Simulation summary

hydroxylated monoclinic HfO2(-111), with 2.3 terminal OH and 2.3 bridging OH per nm², surface Hf atom (bonded to 5 O, and to C of the adsorbate; 1.6 Å below the adsorbate-free surface's top heavy atom) beside intact adsorbed C2H2, coverage 0.76 per nm² | r2SCAN+rVV10 (remark: a bond of the surface opens) | minimum Hf–O bond length: 2.07 Å | d_max(Hf–O): 2.13 Å | Hf–C bond length to the adsorbate: 2.27 Å